r2SCAN run on Y3Ru2Pt (P4/mmm) finished: DOS within ~0.2 eV of E_F = 0.373 states/eV per atom, direction-averaged ω_p = 4.645 eV, ω_p ∥ c = 5.398 eV, (ρλ)_avg over directions = 16.29 10⁻¹⁶ Ω m², in-plane ρλ product = 18.51 10⁻¹⁶ Ω m², ρ_0 × λ (∥ c) = 13.13 10⁻¹⁶ Ω m²
rVV10 run on MgPt3Se8 (R-3m) finished: frequency of the lowest Γ-point optical mode (negative values denote imaginary frequencies) = 55.35 cm⁻¹
optB86b-vdW run on ZrVSi (P4/nmm) (remark: doubtful: it includes the strain energy of another functional's geometry) finished: formation energy = -0.76 eV atom⁻¹
PBEsol run on MgZnSe2 (R3m) finished: directionally averaged hole effective mass (harmonic mean) = 0.309 mₑ, Hill-averaged shear modulus G_H = 19.75 GPa, polycrystalline Young's modulus (Hill) = 52.95 GPa, elastic stiffness constant C11 = 87.48 GPa, elastic stiffness constant C12 = 40.88 GPa